Task: estimate the r²SCAN+U result for the lithium plutonium oxide Li6PuO6 (R-3m, No. 166).
Answer: volume per atom 11 Å3/atom